| Compound | Space group | Functional | Remark | Result |
|---|---|---|---|---|
| cubic Rb₂NaDyCl₆ | Fm3̄m, no. 225 | r2SCAN+rVV10 | 4f levels left out | calculated minimum direct band gap 5.75 eV |
| monoclinic CsRb₂GdF₆ | C2/m, no. 12 | DFT-HSE06 | - | calculated minimum direct band gap 7.66 eV |
| tetragonal Cs₂CaAt₂Cl₂ | I4/mmm, no. 139 | DFT-HSE06 | - | calculated minimum direct band gap 4.62 eV; calculated fundamental gap including spin–orbit effects 3.73 eV; calculated smallest same-k valence-to-conduction gap with SOC 3.73 eV |
| monoclinic CsCuMnCl₅ | C2/c, no. 15 | DFT-HSE06 | - | calculated minimum direct band gap 1.46 eV |
| monoclinic Rb₃TlIn₂O₆ | C2/m, no. 12 | DFT-HSE06 | - | calculated minimum direct band gap 2.94 eV; calculated fundamental gap including spin–orbit effects 2.84 eV; calculated smallest same-k valence-to-conduction gap with SOC 2.93 eV |
| orthorhombic CdAl₄S₇ | Pmn2₁, no. 31 | DFT-HSE06 | - | calculated minimum direct band gap 3.92 eV; calculated fundamental gap including spin–orbit effects 3.81 eV |
| C3H2F3N | P212121 | DFT-HSE06 | - | calculated minimum direct band gap 8.06 eV; calculated fundamental gap including spin–orbit effects 8.06 eV |
| monoclinic K₂Ba₂US₆ | C2/m, no. 12 | r2SCAN+rVV10 | - | calculated minimum direct band gap 1.21 eV; calculated fundamental gap including spin–orbit effects 1.05 eV |
| tetragonal cesium tetraphenylborate | I4̄2m, no. 121 | DFT-HSE06 | - | calculated minimum direct band gap 4.82 eV; calculated fundamental gap including spin–orbit effects 4.78 eV |
| cubic Ba₂InOsO₆ | Fm3̄m, no. 225 | GW (G0W0 from r2SCAN) | - | calculated minimum direct band gap 2.50 eV; quasi-particle pole strength at the valence band top 0.75; CBM quasiparticle weight Z 0.76 |
| Ba2AuPaS5 | Cmc21 | r2SCAN+rVV10 | - | calculated minimum direct band gap 0.66 eV; calculated fundamental gap including spin–orbit effects 0.25 eV |
| triclinic C₁₂H₂₆N₆O₈ | P1̄, no. 2 | DFT-HSE06 | - | calculated minimum direct band gap 6.63 eV; calculated fundamental gap including spin–orbit effects 6.58 eV |
| cubic KNbBr₆ | F4̄3m, no. 216 | DFT-HSE06 | - | calculated minimum direct band gap 2.18 eV; calculated fundamental gap including spin–orbit effects 2.05 eV; calculated smallest same-k valence-to-conduction gap with SOC 2.05 eV |
| Ca3H5Cl | Cmcm | DFT-HSE06 | - | calculated minimum direct band gap 3.28 eV; calculated fundamental gap including spin–orbit effects 2.97 eV |
| monoclinic Na₂UB₂O₇ | C2/c, no. 15 | DFT-r2SCAN | - | calculated minimum direct band gap 2.32 eV; calculated fundamental gap including spin–orbit effects 2.16 eV |
| Ba2Ca2Bi3 | C2/m | DFT-HSE06 | - | calculated minimum direct band gap 0.97 eV; calculated fundamental gap including spin–orbit effects 0.59 eV; calculated smallest same-k valence-to-conduction gap with SOC 0.64 eV |